Computed values

- CaAuSi3 (space group I4mm): PET-MAD-S 1.6 (machine-learned potential) (remark: without LO-TO splitting) highest zone-center phonon 389 cm⁻¹